* C in Fd-3m, S on C's site next to interstitial H, charge -1, Cs symmetry: r²SCAN bond length H-S (at the defect) 1.276 Å, net spin moment 0 μB